DFT results

Task: estimate the DFT (PBEsol) result for W self-diffusion along the Σ11 (332)[1-10] symmetric tilt grain boundary in bcc W (remark: the same calculation in r2SCAN missed its lab check).
Answer: E_m(V_W) along [1-10] 1.44 eV, E_m(V_W) along [11-3] 1.23 eV, W self-interstitial E_m ∥ [1-10] 0.97 eV and W self-interstitial E_m ∥ [11-3] 0.60 eV